Crystal & Symmetry & Case & Functional & Result \\
\hline
Al$_5$V$_4$ & I4/mmm, tetragonal & - & LDA & mean density of states in a window of roughly ±0.4 eV centred on E$_F$ 0.731 states/eV per atom \\
Al$_3$La$_9$N$_2$ & P$\bar{3}$m1, trigonal & substitutional Cd impurity at the Al site (site 2 of 2), site fraction 1/6 & r²SCAN & mean density of states in a window of roughly ±0.4 eV centred on E$_F$ 0.838 states/eV per atom \\
Nb4IrPd3Si4 & Pm & Mo substituting for Nb (site 3 of 4), 1 in 8 & HSE & mean density of states in a window of roughly ±0.4 eV centred on E$_F$ 0.357 states/eV per atom \\
TaHf$_3$Se$_8$ & P$\bar{3}$m1, trigonal & - & HISS & mean density of states in a window of roughly ±0.4 eV centred on E$_F$ 0.196 states/eV per atom \\
AlPtW & I$\bar{4}$m2, tetragonal & neutral W monovacancy (next to 6 Al, 4 Pt and 2 W), calculated in a cell of 24 atoms & GGA-PBEsol & mean density of states in a window of roughly ±0.4 eV centred on E$_F$ 0.568 states/eV per atom \\
Pt4S4Se3Te & Pm & Cl substituting for S (site 3 of 4), 1 in 8 & r2SCAN+D3(BJ)-ATM & mean density of states in a window of roughly ±0.4 eV centred on E$_F$ 0.230 states/eV per atom \\
Al$_4$Nb$_7$TiC$_4$ & P3m1, trigonal & substitutional Ge impurity at the C site (site 2 of 4), 6.25% Ge-doped & HISS & mean density of states in a window of roughly ±0.4 eV centred on E$_F$ 0.275 states/eV per atom \\
Sc$_2$TeS (11$\bar{2}$0) & P6$_3$/mmc, hexagonal & slab thickness = 9.5 Å & r²SCAN & mean density of states in a window of roughly ±0.4 eV centred on E$_F$ 0.560 states/eV per atom \\
A15 IrMo$_3$ & - & substitutional Zn impurity at the Mo site, site fraction 1/24 & optPBE-vdW & mean density of states in a window of roughly ±0.4 eV centred on E$_F$ 1.034 states/eV per atom \\
anti-NiAs-type NbN & - & substitutional Co impurity at the Nb site, site fraction 1/24 & HSE & mean density of states in a window of roughly ±0.4 eV centred on E$_F$ 0.143 states/eV per atom; spin polarization P close to the Fermi level 6.33 %; total spin magnetic moment of the cell 2.968 μB; largest single-site spin moment (m$_{max}$) 2.318 μB \\
Al$_{12}$Mo$_2$TiTa & Fmmm, orthorhombic & substitutional Si impurity at the Al site (next to 8 Al and 4 Mo), site fraction 1/24 & GGA-PBEsol & mean density of states in a window of roughly ±0.4 eV centred on E$_F$ 0.374 states/eV per atom \\
CuAl2O4 & I41/amd & Be substituting for Al, 1 in 8 & r²SCAN & mean density of states in a window of roughly ±0.4 eV centred on E$_F$ 0.333 states/eV per atom; spin polarization P close to the Fermi level -93.37 %; total spin magnetic moment of the cell 5 μB; largest single-site spin moment (m$_{max}$) 0.774 μB \\